Calculated properties

Formula & Space group & Theory & Width of hyperbolic range [eV] & Mean interband ε2 from 800 to 2500 nm \\
\hline
hexagonal YPd$_6$As$_4$ & P$\bar{6}$m2 & r2SCAN meta-GGA & 0.00 & 43 \\
rhombohedral UCo$_5$ & R$\bar{3}$m & r2SCAN meta-GGA & 0.00 & 55 \\
tetragonal CaAu$_4$Al$_4$ & P4$_2$/nmc & r2SCAN meta-GGA & 0.00 & 47 \\
orthorhombic Zr$_3$Pd & Cmcm & r2SCAN meta-GGA & 0.00 & 50 \\
tetragonal BiInTaO$_6$ & P4$_2$nm & r2SCAN meta-GGA & 0.48 & 0.61 \\
tetragonal Tb$_2$Au$_2$Sn & P4/mbm & r2SCAN meta-GGA & 0.00 & 37 \\
tetragonal LaYInGa & P4mm & r2SCAN meta-GGA & 0.00 & 36 \\
tetragonal BaPdGa$_2$Ge & I4mm & r2SCAN meta-GGA & 0.00 & 20 \\
orthorhombic La$_5$Y$_2$In & Fmm2 & r2SCAN meta-GGA & 0.00 & 52 \\
orthorhombic Y$_3$Pt$_4$Ga$_4$ & Immm & r2SCAN meta-GGA & 0.00 & 40 \\
hexagonal YPt$_5$ & P6/mmm & r2SCAN meta-GGA & 0.00 & 46 \\
tetragonal Au$_7$ZnIn$_2$Sb$_2$ & I4/mmm & r2SCAN meta-GGA & 0.00 & 55 \\
CaPd2Ga & R-3m & r2SCAN meta-GGA & 0.18 & 4.7 \\
tetragonal SrNiGa & P4/nmm & r2SCAN meta-GGA & 0.00 & 26 \\
tetragonal HfTaMo$_2$ & P4/mmm & r2SCAN meta-GGA & 0.00 & 33 \\
Ca3Au4Al4 & Immm & r2SCAN meta-GGA & 0.00 & 36 \\
tetragonal Sr$_2$Cu$_3$Ga$_5$ & P$\bar{4}$m2 & r2SCAN meta-GGA & 0.00 & 35 \\
hexagonal LaZnSn & P6$_3$/mmc & r2SCAN meta-GGA & 0.00 & 21 \\
tetragonal Ca$_2$Pt$_4$Ge$_3$Si & P$\bar{4}$m2 & r2SCAN meta-GGA & 0.00 & 40 \\
monoclinic Ca$_3$Ni$_2$Ga$_4$ & C2/m & r2SCAN meta-GGA & 0.00 & 37 \\
Ru4Rh5 & I4/mmm & r2SCAN meta-GGA & 0.00 & 119 \\
tetragonal AgGe$_2$Te$_4$ & P$\bar{4}$2m & r²SCAN+rVV10 & 0.00 & 5.0 \\
rhombohedral ScPSe$_3$ & R$\bar{3}$ & r²SCAN+rVV10 & 0.19 & 14 \\
Hf2TiN2 & C2/m & r2SCAN meta-GGA & 0.00 & 32 \\
tetragonal AuSn$_3$Se$_2$ & I4/mmm & r²SCAN+rVV10 & 0.00 & 30 \\
hexagonal Sc$_3$Zr$_3$NiTe$_2$ & P$\bar{6}$2m & r2SCAN meta-GGA & 0.00 & 33 \\
monoclinic Rh$_2$Zn & Cm & r2SCAN meta-GGA & 0.00 & 69 \\
CaPt2Zn3 & Cmcm & r2SCAN meta-GGA & 0.00 & 39 \\
orthorhombic MgTi & Cmme & r2SCAN meta-GGA & 0.00 & 42 \\
monoclinic Nb$_6$O & C2/m & r2SCAN meta-GGA & 0.00 & 51 \\
tetragonal Ca$_2$AuZn$_7$ & P$\bar{4}$m2 & r2SCAN meta-GGA & 0.00 & 40 \\
TiCuZn6 & P4/mmm & r2SCAN meta-GGA & 0.00 & 32 \\